First-principles data

We ran HSE on Be3Al4O9 (space group P1) and found that its calculated direct gap Eg^dir is 6.81 eV, its crystal density is 3.59 g/cm^3 and its decomposition energy ΔEd (compound minus competing phases) is 76 meV/atom.